DFT results

We ran PBEsol on HSE06 geometries on Ge on Si's site next to interstitial C in diamond cubic Si in Fd-3m (charge -1, spin 1/2, about Cs symmetry, nucleus: Si with 1 C at 1.76 Å and 2 Si at 2.28 Å, with the most spin) and found that its net spin on the atom (in its Voronoi cell) is 0.272 electrons.